{"compound": "In2Al5As5Sb2", "space_group": "R3m", "method": "PET-OMat-S (machine-learned potential)", "bulk modulus B0 [GPa]": 56}
{"compound": "ordered Ta0.5Nb0.5N", "space_group": "Imm2", "method": "PET-OMat-S (machine-learned potential)", "bulk modulus B0 [GPa]": 331}
{"compound": "HfZr2Fe", "space_group": "P4/mmm", "method": "PET-OMat-S (machine-learned potential)", "bulk modulus B0 [GPa]": 104}
{"compound": "Nb3VC4", "space_group": "Pm-3m", "method": "DFT (PBEsol)", "bulk modulus B0 [GPa]": 318}
{"compound": "TiMo3N4", "space_group": "P2/m", "method": "MACE-MPA-0 (machine-learned potential)", "bulk modulus B0 [GPa]": 372}
{"compound": "Li6NiCl8", "space_group": "Fm-3m", "method": "DFT (PBE)", "bulk modulus B0 [GPa]": 29}
{"compound": "Mn3Pd", "space_group": "P-6m2", "method": "PET-OMat-S (machine-learned potential)", "bulk modulus B0 [GPa]": 30}
{"compound": "Sr2LaTaAs4", "space_group": "C2/m", "method": "MACE-MPA-0 (machine-learned potential)", "bulk modulus B0 [GPa]": 59}
{"compound": "Si2As2O", "space_group": "Cmc21", "method": "DFT (PBE)", "bulk modulus B0 [GPa]": 32}
{"compound": "ordered Bi2S1.5Te1.5", "space_group": "P2/m", "method": "PBE+D3(BJ)", "bulk modulus B0 [GPa]": 35}
{"compound": "ScTi3C4", "space_group": "Cmmm", "method": "MACE-MPA-0 (machine-learned potential)", "bulk modulus B0 [GPa]": 219}
{"compound": "MnCoPtNi", "space_group": "Pmmm", "method": "PET-OMat-S (machine-learned potential)", "bulk modulus B0 [GPa]": 119}
{"compound": "MnFe2Co", "space_group": "Immm", "method": "MEAM (force field)", "bulk modulus B0 [GPa]": 182}
{"compound": "cubic zirconium oxysulfide", "method": "MACE-MPA-0 (machine-learned potential)", "bulk modulus B0 [GPa]": 140}
{"compound": "Y2MgP2Br2", "space_group": "R3m", "method": "PET-OMat-S (machine-learned potential)", "bulk modulus B0 [GPa]": 34}
{"compound": "CsCl-type ruthenium monosilicide", "method": "PET-MAD-S 1.6 (machine-learned potential)", "bulk modulus B0 [GPa]": 228}